At the r2SCAN meta-GGA level, (10-10) cleavage with H occupying interstitial sites on the fracture plane in Ga1 N1 (P63mc) (wurtzite structure, 3.02 H per nm² or 1 per 2 primitive cells of the plane, neutral cell, cut between atomic planes 1.84 Å apart, with Ga and N outermost on both sides) (remark: on a k-mesh that may miss the band edges) shows a calculated band gap at a rigid opening of 0.25 Å of 0.00 eV, a calculated band gap at a rigid opening of 0.45 Å of 0.00 eV, a calculated band gap at a rigid opening of 0.65 Å of 0.00 eV, a calculated band gap at a rigid opening of 0.9 Å of 0.00 eV, a calculated band gap at a rigid opening of 1.4 Å of 0.00 eV and a calculated band gap at a rigid opening of 2.2 Å of 0.00 eV. According to r2SCAN meta-GGA, brittle cleavage along a (100) sheet of Sb solutes occupying Si lattice sites in Si (Fd-3m) (1.69 Sb per nm² or 1 per 4 primitive cells of the plane, neutral cell, cut between atomic planes 1.36 Å apart) (remark: on a k-mesh that may miss the band edges) has a calculated band gap at a rigid opening of 2.2 Å of 0.00 eV. According to r2SCAN meta-GGA, C1 Si1 (P63mc) (wurtzite structure, in tension along [10-10], other stresses relaxed) (remark: on a coarse k-mesh that may miss the band edges) has a bandgap at the r2SCAN peak stress of 1.18 eV. According to r2SCAN meta-GGA, an ordered alloy with sulfur at a site fraction x = 1/8 on the phosphorus sublattice of In1 P1 (F-43m) (neutral In8P7S cell of symmetry F-43m, in tension along [111], other stresses relaxed) (remark: on a k-mesh that may miss the band edges) has a calculated E_LUMO − E_HOMO at tensile strain ε = 0% (0 in case of carrier doping by the impurity) of 0.00 eV, a calculated E_LUMO − E_HOMO at tensile strain ε = 1% (0 in case of carrier doping by the impurity) of 0.00 eV, a calculated E_LUMO − E_HOMO at tensile strain ε = 2.5% (0 in case of carrier doping by the impurity) of 0.00 eV, a calculated E_LUMO − E_HOMO at tensile strain ε = 5% (0 in case of carrier doping by the impurity) of 0.00 eV, a calculated E_LUMO − E_HOMO at tensile strain ε = 7.5% (0 in case of carrier doping by the impurity) of 0.00 eV and a calculated E_LUMO − E_HOMO at tensile strain ε = 10% (0 in case of carrier doping by the impurity) of 0.00 eV.